Computed values

HfGeS3 [Pnma] by DFT-HSE06 -> theoretical least direct gap 1.71 eV, theoretical band gap with spin-orbit coupling 1.69 eV
SrCa3Hf4O12 [Pm], (100) surface by the study of adsorption in HSE06+D4 (starting from r²SCAN's structures) (remark: on one of two sides that nearly tie) -> adsorption energy of F by HSE06+D4 0.611 eV
Zn4BeS5 [I-4m2] by r²SCAN+rVV10 -> net magnetic moment 0.00 μB per atom
TbB(0001) [R-3m] by r²SCAN+D4 -> work function 3.76 eV
Ba4Ta2O9 [P63/m], interstitial Ag by DFT-r2SCAN -> binding energy of one added Ag atom -2.92 eV, volume that one added Ag atom takes up 8.6 Å³, change of the cell's net moment with one Ag atom added 1 μB
ordered PtSe0.25S0.75(104) [P-4m2] by r²SCAN+rVV10 (remark: may be polar) -> surface energy 1.25 J/m²
SrIr2Al9 [I41/amd] by DFT-r2SCAN -> density 5.88 g/cm³, energy above competing phases 22 meV/atom, cohesive energy 4.61 eV/atom, states at Fermi level 0.46 per eV per atom
PtC8S4F12 [P2_1/c] by DFT-HSE06 -> theoretical band gap 1.50 eV